r2SCAN run on amorphous ternary oxide containing indium and gallium in a mole ratio of 3 to 1, O atom (bonded to 1 In and 2 Ga; 2.96 Å from the defect) at interstitial H (charge -1; as H on metal; nearest metals In at 1.8 Å, In at 1.9 Å, Ga at 3.1 Å, In at 3.2 Å and In at 3.4 Å) (remark: not checked against measurements; a learned potential made the glass; usually not the lowest form at this charge; includes a lasting rearrangement of the glass; without the cell's charged background, about 0.2 eV higher per unit of positive charge; with the core hole its sign may differ) finished: initial-state O 1s binding energy relative to the average for oxygen in the defect-free film = -0.11 eV, change in the atom's initial-state O 1s binding energy on introducing the defect = -0.15 eV
r2SCAN run on amorphous ternary oxide containing indium and zinc in a mole ratio of 1 to 3, O atom (bonded to 3 In and 1 Zn; 2.91 Å from the defect) at an O vacancy holding two H (charge 0; as two H on metals; the missing O was bonded to 1 In and 3 Zn; nearest metals Zn at 1.9 Å, Zn at 2.1 Å, Zn at 2.2 Å, In at 2.3 Å and Zn at 3.0 Å) (remark: not checked against measurements; a learned potential made the glass; with the core hole its sign may differ) finished: initial-state O 1s binding energy relative to the average for oxygen in the defect-free film = 0.06 eV, change in the atom's initial-state O 1s binding energy on introducing the defect = 0.01 eV